First-principles data

We ran r2SCAN on CsAlH2 (Cmcm) and found that its V/N is 23.9 Å³/atom.

We ran r2SCAN on UNiBaS$_{3}$ (Cmcm) and found that its net magnetic moment μ is 0.33 μ_B/atom.

When Ba5Al5Bi (P-6m2) is calculated with r2SCAN, the calculated energy band gap is 0.00 eV.

We ran r²SCAN+rVV10 on C$_{14}$H$_{12}$Cl$_{6}$Si$_{2}$ (P-1) and found that its band-gap shift per unit pressure is -74.7 meV/GPa, its calculated dE_g/d ln V is 0.75 eV, its calculated rate of change of the minimum vertical gap with the natural logarithm of volume is 1.27 eV and its K is 10.0 GPa.